Computed values

| Crystal | Space group | Theory | Result |
|---|---|---|---|
| As1 Au1 K1 Na1 | Ama2 | r²SCAN+SOC | electron band mass 0.30 m₀ |
| ordered Mg0.5Zn0.5Au | P4/mmm | PBEsol | incompressibility 114 GPa |